First-principles data

DFT (r2SCAN) run on Al2PtLi [Fm-3m, cubic] finished: ρ(300 K) = 6.3 μΩ cm
DFT (r2SCAN) run on ordered Mg0.5Cd0.5In [P4/mmm, tetragonal] finished: ρ(300 K) = 7.8 μΩ cm
DFT (PBEsol) run on Sc12C5S7 [P-31m, trigonal] finished: ρ(300 K) = 28.0 μΩ cm
DFT (r2SCAN) run on Mo4Nb7Hf [P-3m1, trigonal] finished: ρ(300 K) = 23.4 μΩ cm
DFT (r2SCAN) run on IrPtO2 [R-3m, rhombohedral] finished: ρ(300 K) = 10.5 μΩ cm
DFT (r2SCAN) run on cubic perovskite BaNbO3 [Pm-3m] finished: ρ(300 K) = 9.9 μΩ cm
DFT (r2SCAN) run on Al9Co2 [P21/c, monoclinic] finished: ρ(300 K) = 27.9 μΩ cm
DFT (r2SCAN) run on PbHfLuC [P63mc, hexagonal] finished: ρ(300 K) = 16.2 μΩ cm
DFT (r2SCAN) run on Cu2TlS2 [I4/mmm, tetragonal] finished: ρ(300 K) = 42.4 μΩ cm
DFT (r2SCAN) run on Sc5HfN5 [C2/m] finished: ρ(300 K) = 19.9 μΩ cm
DFT (r2SCAN) run on InNbS2 [P-6m2] finished: ρ(300 K) = 70.9 μΩ cm
DFT (r2SCAN) run on Zn2MgSc [Fm-3m, cubic] finished: ρ(300 K) = 9.8 μΩ cm
DFT (r2SCAN) run on Bi4Ba3O12 [Im-3m, cubic] finished: ρ(300 K) = 48.0 μΩ cm
DFT (r2SCAN) run on Be4Ni4P [R3m, rhombohedral] finished: ρ(300 K) = 13.3 μΩ cm
DFT (r2SCAN) run on AlBe4Fe [F-43m, cubic] finished: ρ(300 K) = 22.6 μΩ cm
DFT (r2SCAN) run on Zr2ScN3 [P63mc, hexagonal] finished: ρ(300 K) = 30.5 μΩ cm
DFT (r2SCAN) run on Zn2CuSr [R-3m, rhombohedral] finished: ρ(300 K) = 17.6 μΩ cm
DFT (r2SCAN) run on Zn2Zr5 [I4/mmm, tetragonal] finished: ρ(300 K) = 64.5 μΩ cm
DFT (r2SCAN) run on NiCoMgLiGe2 [P4mm, tetragonal] finished: ρ(300 K) = 29.1 μΩ cm
DFT (r2SCAN) run on AlB2-type vanadium diboride finished: ρ(300 K) = 8.0 μΩ cm [measured: resistivity 13 μΩ cm]
DFT (r2SCAN) run on Ir4Ti3HfGeSb3 [R3m, rhombohedral] finished: ρ(300 K) = 178.9 μΩ cm
DFT (r2SCAN) run on Zr4N3 [P63/mmc] finished: ρ(300 K) = 54.1 μΩ cm
DFT (r2SCAN) run on NiAcGe3 [I4mm, tetragonal] finished: ρ(300 K) = 14.0 μΩ cm
DFT (r2SCAN) run on TaHfC2 [R-3m, rhombohedral] finished: ρ(300 K) = 16.4 μΩ cm